First-principles data

Formula  Symmetry  Case  Theory  Remark  Result
second transition state in the aqueous cleavage of the Si-O bond of Si(CH2NH2)(OH)2-OSiH3 (a cluster model of a low-k film or a silane's monolayer) by water  -  3 further explicit waters, in pure water, associative path; at this point: Si-O breaks  B3LYP-D4/C-PCM  -  Si-O distance (bond to the leaving group) 2.270 Å; magnitude of the imaginary frequency 174 cm-1
Si0.5Ge0.5(100)-(2×1), with one Cl on each dimer atom  -  methylsilane adsorbed, 1.22 nm² cell  transition-state theory on optB88-vdW//r²SCAN+rVV10  not checked against measurements; one random arrangement of the alloy  log10 of the rate constant of molecular desorption in s⁻¹ (150 °C) 12.6; log10 of the rate constant of molecular desorption in s⁻¹ (250 °C) 12.9
wurtzite AlN with Zn on 8.33% of the cation sites and O on 8.33% of the anion sites  -  stress-free, one quasi-random Al44Zn4N44O4 cell, uniform polarization reversal through the layered hexagonal structure  DFT (PBEsol)  -  spontaneous polarization (half the charge switched along c) 130.1 μC/cm²
a-InGaZnO4 (low density, 4.75 g/cc)  -  O atom (bonded to 1 In and 2 Zn at 1.89 to 2.07 Å), defect-free, quenched sample 7  HSE06 on r²SCAN geometries  such values missed their lab check; a learned potential made the glass; the sign means little, as η is near 1  quadrupole coupling C_Q of ¹⁷O -3.30 MHz
antipolar orthorhombic (Pbca) HfO2 with Ti on 6.25% of the cation sites  -  clamped to the polar phase's (001) plane at -2% biaxial strain, in its own lowest orientation, one quasi-random Hf30Ti2O64 cell  r²SCAN+rVV10  not checked against measurements  energy relative to the polar Pca21 film -45.3 meV per formula unit
the reaction CoCl2* + Si* → CoCl* + SiCl* on Co(0001)  -  -  RPBE//rev-vdW-DF2  this method puts whole depositions too far uphill  reaction energy (each species adsorbed separately) -0.50 eV
dissociation of adsorbed CH2C(CH)O into adsorbed CH2C(C)O and H on Ru(10-11)  -  -  optB88-vdW//rev-vdW-DF2  not checked against measurements  reaction energy (each species adsorbed separately) -0.34 eV
amorphous In-Zn oxide (In:Zn = 5:1)  -  O atom (bonded to 4 In; 2.63 Å from the defect) at interstitial H (charge -1; as H on metal; nearest metals In at 1.9 Å, In at 2.0 Å, In at 2.7 Å, In at 2.9 Å and In at 3.4 Å)  LAK on r²SCAN geometries  such values missed their lab check; a learned potential made the glass; usually not the lowest form at this charge; includes a lasting rearrangement of the glass  quadrupole coupling C_Q of ¹⁷O 2.76 MHz
wurtzite ZnO with uncompensated vacancies on 2.08% of the O sites  -  stress-free, Zn48O47 cell, lowest unconstrained path found for polarization reversal in 48 formula units  r²SCAN+rVV10  not checked against measurements  switching barrier 63.9 meV per formula unit
HfSiO4 (hafnium(IV) silicate)  I41/amd, no. 141  complex formed by oxygen-site nitrogen and an oxygen-site vacancy (N_O–V_O), charge +2, spin 1/2, about Cs symmetry, nucleus: Si with 3 O at 1.63 Å and 1 N at 1.77 Å, 1.77 Å from the atom with the most spin  hybrid DFT (HSE06)  the isotropic part lacks core polarization  principal ²⁹Si hyperfine value (smallest in size) 30.1 MHz; principal ²⁹Si hyperfine value (middle in size) 31.1 MHz; principal ²⁹Si hyperfine value (largest in size) 33.5 MHz
NiSi (nickel monosilicide)  Pnma, no. 62  nickel-site cobalt (Co_Ni), rich limits set by the pure elements or spontaneous vacancies, ignoring other compounds  RPBE on r²SCAN geometries  not checked against measurements  solution energy (Ni-rich, Co from bulk Co) -0.17 eV; solution energy (Si-rich, Co from bulk Co) -1.10 eV
amorphous Al2O3 with 7.2 OH per 100 Å² of surface  -  tetrakis(dimethylamido)molybdenum adsorbed on a full inhibitor layer of (dimethylamino)trimethylsilane (bound by SiMe3(NMe2) + H* → SiC3H9* + C2H7N; 2.7 per nm²), 1.11 nm² cell  r²SCAN+rVV10  not checked against measurements; one patch of a glass that a learned potential made; the slab has a lower form  molecular adsorption energy (negative if bound) -0.66 eV
SiH2Br adsorbed on Si-terminated C54-TiSi2(111)  -  -  optB88-vdW//rev-vdW-DF2  the same calculation in rev-vdW-DF2 missed its lab check  formation energy (against SiH4(g), HBr(g) and H2(g)) -1.41 eV
one Cl2 molecule on free-standing monolayer h-BN with a four-atom hole (one N and its three neighbours) whose 6 rim atoms are replaced by O  -  in its physisorption well  r²SCAN+rVV10  -  distance of its centre of mass from the sheet's mid-plane 2.61 Å; lateral distance of its centre of mass from the defect's centre 0.53 Å; acute angle between the molecule's axis and the sheet's normal 53 degrees; Bader charge of the molecule -0.01 e; shortest distance from the molecule's Cl to the sheet's O 3.07 Å; shortest distance from the molecule's Cl to the sheet's B 3.44 Å
amorphous In-Ga-Zn-O (In:Ga:Zn = 5:1:3)  -  In atom (bonded to 6 O at 2.09 to 2.30 Å), defect-free, quenched sample 3  r²SCAN with semicore states  such values missed their lab check, which had only other elements; a learned potential made the glass  quadrupole coupling C_Q of ¹¹⁵In -206 MHz
gas-phase dissociative ionization e⁻ + TiCp2 → TiCp + Cp⁺ + 2 e⁻  -  -  ωB97M-V//ωB97X-D3(BJ)  not checked against measurements; a ground state's spin is unsure  thermochemical threshold energy at 0 K 13.19 eV